rhombohedral Mg5Sn3Se8 (R-3m) was studied in HSE, where its electron effective mass m* equals 0.21 mₑ.
rhombohedral ordered PbS0.2Se0.2Te0.6 (R3m) was studied in GGA-PBEsol, where its electron effective mass m* equals 0.35 mₑ.
hexagonal CsNbS2 (P-6m2) was studied in r²SCAN (remark: doubtful: the gap is so narrow that the bands may be inverted), where its electron effective mass m* equals 0.76 mₑ.
monoclinic ordered CdBr1.25Cl0.75 (Pm) was studied in r2SCAN+D4, where its electron effective mass m* equals 0.33 mₑ.
Within r2SCAN+D3(BJ)-ATM, orthorhombic BaCdLa2O5 (Immm) is found to have an electron effective mass m* of 0.81 mₑ.
Within GGA-PBEsol, tetragonal CsK2OCl (P4/mbm) is found to have an electron effective mass m* of 0.38 mₑ.
Within LDA, LiYRhBi (F-43m) is found to have an electron effective mass m* of 0.60 mₑ.
PbTi4O9 (C2) was studied in LDA, where its electron effective mass m* equals 3.55 mₑ.
Within r²SCAN, triclinic Lu2Nb2S3O5 (P1) (remark: doubtful) is found to have an electron effective mass m* of 1.70 mₑ.
rhombohedral Ba2AgSb (R3m) was studied in WC, where its electron effective mass m* equals 0.38 mₑ.
Within r²SCAN, triclinic Rb3LuBrCl5 (P1) is found to have an electron effective mass m* of 0.45 mₑ.
Within MGGAC, rhombohedral SrSnS3 (R-3c) is found to have an electron effective mass m* of 0.99 mₑ.
orthorhombic RbKAuBi (Ama2) was studied in HSE, where its electron effective mass m* equals 0.22 mₑ.
Within SG4, hexagonal ordered LaCl1.5I1.5 (P-6) is found to have an electron effective mass m* of 1.45 mₑ.
In5Al2Sb7 (I-4m2) was studied in HSE, where its electron effective mass m* equals 0.04 mₑ.
Pb2H2O2ClBr (P3m1) was studied in GGA-PBEsol, where its electron effective mass m* equals 0.51 mₑ.